First-principles data

the reaction RhCp(CO)2* → Rh(CO)2* + (Cp)* on Rh(111) precovered with 3.8 NH per nm², 1.57 nm² cell; RPBE//rev-vdW-DF2 (remark: DFT didn't follow the whole path); activation barrier relative to the adsorbed reactant 0.98 eV; apparent activation barrier, referenced to the gas-phase reactant 0.04 eV
decomposition of surface-bound AlHCl to surface-bound AlCl and hydrogen adatom on Ru(0001); r2SCAN+rVV10//rev-vdW-DF2 (remark: the same calculation in rev-vdW-DF2 missed its lab check); activation barrier relative to the adsorbed reactant 0.06 eV
the reaction Al(Cp)* → Al* + (Cp)* on Al/Sc-terminated Al3Sc(111); rev-vdW-DF2 (remark: this method missed its lab check); activation barrier relative to the adsorbed reactant 0.36 eV; apparent activation barrier, referenced to the gas-phase reactant -1.34 eV
elementary step SiH3I* → SiH3* + I* on the Si-terminated (210) surface of TiSi (cell with b < c < a); rev-vdW-DF2 (remark: this method missed its lab check; it probably has a faster way to split); activation barrier relative to the adsorbed reactant 0.02 eV; apparent activation barrier, referenced to the gas-phase reactant -1.78 eV
dissociation of adsorbed MoCl4 into adsorbed MoCl3 and Cl on Cl-precovered Mo(110) (5.3 Cl atoms per nm²), 1.12 nm² surface supercell; optB88-vdW//rev-vdW-DF2 (remark: the same calculation in rev-vdW-DF2 missed its lab check on clean surfaces' barriers; the layer rearranges into a higher form than its reference, and a lower one may exist; it may split as it lands; further bonds break past the saddle); activation barrier relative to the adsorbed reactant 0.71 eV
reaction CO* → C* + O* on Ni/Si-terminated NiSi(010) (axes b < a < c); RPBE//rev-vdW-DF2; activation barrier relative to the adsorbed reactant 1.45 eV; apparent activation barrier, referenced to the gas-phase reactant 0.59 eV
decomposition of adsorbed CH2NCH to adsorbed CH2NC and adsorbed H on the nitrogen-terminated (10-11) face of ε-TaN; RPBE//rev-vdW-DF2 (remark: the barrier may be too low, as DFT didn't follow the whole path); activation barrier relative to the adsorbed reactant 1.15 eV
the reaction MoNF* → MoN* + F* on Mo/N-terminated β-Mo2N(001); rev-vdW-DF2 (remark: this method missed its lab check); activation barrier relative to the adsorbed reactant 1.20 eV